Simulation summary

H₄Na₄PdPt (Cmmm)
functional: r2SCAN+SOC
calculated band-gap energy: 0.00 eV

BaGa₂LuPd₂ (P3̄m1)
functional: DFT-HSE06
bulk elastic modulus: 62 GPa

cubic CTa, uniaxial strain ε = +1.5% along [110]
functional: HSEsol
DOS near E_F (about ±0.2 eV): 0.249 states/eV per atom
⟨v_F⟩: 11.88 10⁵ m/s
energy difference ΔE with respect to the unstrained lattice: 4.092 meV/atom
σ (uniaxial, tension positive): 8.017 GPa

MgY2In (Immm)
functional: DFT-PBEsol
DOS near E_F (about ±0.4 eV): 0.687 states/eV per atom
highest Γ-point phonon frequency of the simulation cell: 230.8 cm-1

Pd3InSnSe2 (R-3m)
functional: PET-OMat-S (machine-learned potential)
C44: 26.93 GPa
Voigt-Reuss-Hill Poisson ratio ν_VRH: 0.332
aggregate compressional wave velocity V_P: 3.570 km/s
transverse elastic wave velocity in the polycrystal: 1.790 km/s
Debye temperature derived from elastic moduli: 218.2 K

CIn₂Sc₂ (R3̄m)
functional: DFT-HSE06
calculated band-gap energy: 0.00 eV

Mg2RhIn3 (R-3m)
functional: rev-vdW-DF2
DOS near E_F (about ±0.4 eV): 0.402 states/eV per atom

ordered K₁.₅Rb₀.₅Se₀.₅Te₀.₅ (R3m)
functional: DFT-PBEsol
volume: 41.7 A^3/atom

Zn4S2SeTe (Cm)
functional: DFT-HSE06
calculated band-gap energy: 2.02 eV

TiNi2Al (I4/mmm)
functional: LDA (VWN)
calculated band-gap energy: 0.00 eV
experiment: TiNi2Al (Heusler, Fm-3m): band gap 0 eV (a metal, no gap)

La₂NaO₆Ru (C2/m)
functional: DFT (LDA)
remark: not the ground state; doubtful: it includes the strain energy of another functional's geometry
enthalpy of formation: -2.70 eV/atom

ordered Cs₀.₅K₀.₂₅Rb₀.₂₅AuSe (Imm2), uniaxial strain ε = -2% along [100]
functional: DFT-r2SCAN
unit-cell parameter a: 6.854 Å
lattice parameter b: 13.75 Å
lattice parameter c: 8.631 Å
mass density: 6.101 g cm⁻³
average nearest-neighbour interatomic distance: 2.783 Å
minimum first-shell distance around Se: 2.433 Å

Ga₂V₂Y (I4/mmm), under 5 GPa pressure
functional: PBEsol+DMFT
largest long-lived d-shell local moment in the paramagnetic state: 0.545 μ_B
maximum short-time (τ = 0) d-shell moment: 2.003 μ_B
ratio of the quasiparticle effective mass to the band mass: 1.488

FeMn₂ (C2/c)
functional: HSE03
calculated band-gap energy: 0.00 eV

O₃SrTi (R3̄c)
functional: DFT-PBEsol
relative permittivity ε_r (electronic contribution, averaged over directions): 6.321
orientationally averaged refractive index in the long-wavelength limit: 2.514
birefringence (n_e − n_o): -0.007
experiment: O3SrTi (cubic perovskite, Pm-3m): refractive index 2.38 (single crystal, n0); O3SrTi (perovskite, Pm-3m): electronic permittivity 5.2; O3SrTi (phase not stated): size of the birefringence 0.001 (single crystal, 99% 18O-substituted, ferroelectric, approximate low-temperature maximum, zero field, rotating analyzer)

LaNiSc₂ (P4mm)
functional: r2SCAN+rVV10
volume: 23.2 A^3/atom

Sr2AlVO6 (Fm-3m)
functional: HLE16
remark: doubtful
m_h* (harmonic average over directions): 1.332 mₑ

Br₃FrRb₂ (P3̄m1)
functional: DFT-r2SCAN
relative permittivity ε_r (electronic contribution, averaged over directions): 2.463
orientationally averaged refractive index in the long-wavelength limit: 1.569
birefringence (n_e − n_o): 0.004

RbSTeY (R3m)
functional: HISS
remark: without LO-TO splitting
highest-frequency Γ mode without LO–TO splitting: 245 cm-1

CsI₃Rb₂ (P3̄m1)
functional: N12
calculated band-gap energy: 3.81 eV

PbTi₅ (Cmmm)
functional: DFT-HSE06
calculated band-gap energy: 0.00 eV

AuS (C2/m), (100) plane strained biaxially by -1.5%
functional: HSE06+D3
calculated smallest valence-to-conduction band gap at the same k-point: 2.294 eV
energy difference ΔE with respect to the unstrained lattice: 2.848 meV/atom
⟨σ_∥⟩ (tension positive): -1.313 GPa

ordered K₀.₂₅Rb₀.₂₅Li₀.₅I (Amm2)
functional: rSCAN
volume: 39.1 A^3/atom

ordered Hf₀.₅Ti₀.₅Ge (R3̄m)
functional: BEEF-vdW
volume: 18.8 A^3/atom

Heusler Co2MnSb (Fm-3m), at 3 GPa
functional: CHGNet 0.3.0 (machine-learned potential)
remark: without LO-TO splitting
highest-frequency Γ mode without LO–TO splitting: 153 cm-1

AlGaO₃ (R32)
functional: DFT-r2SCAN
remark: without LO-TO splitting
highest-frequency Γ mode without LO–TO splitting: 727 cm-1

Li2ZnPbO4 (I-42m)
functional: DFT-HSE06
volume: 12.3 A^3/atom

ordered NiMo₀.₅W₀.₅Ge₂Si₂ (C222), using the Ti₂MoWGe₄Si₄ cell parameters
functional: DFT-r2SCAN
DOS near E_F (about ±0.4 eV): 0.633 states/eV per atom

ordered Cd₀.₄Zn₀.₆S₀.₆Se₀.₄ (Imm2)
functional: r2SCAN+D3(BJ)-ATM
lowest q = 0 optical phonon frequency ν_opt (minus sign if imaginary): 41.52 cm-1
relative permittivity ε_r (electronic contribution, averaged over directions): 5.886
orientationally averaged refractive index in the long-wavelength limit: 2.426

CoRh₃Si₈ (P422)
functional: DFT-r2SCAN
volume: 13.5 A^3/atom

wurtzite Si₀.₅Ge₀.₅
functional: DFT-HSE06
ΔH_mix from the P63/mmc end members Si and Ge: 17.38 meV/atom

BeCuAgSnTe4 (I-4)
functional: PET-OMat-S (machine-learned potential)
volume: 29.2 A^3/atom